Within PBEsol on rescaled r²SCAN geometries, a free-standing 0.66 nm thick (112) film of NbP (I41md) (6 atomic layers, unlike faces with the top one Nb-terminated, with 3.4 H atoms/nm² adsorbed in an ordered layer on the top face, 300 K, current along [1-10]) (remark: not checked against measurements; for the clean film: functionals differ widely on its moments) is found to have a ballistic conductance relative to the clean film along the same crystal direction of 0.576.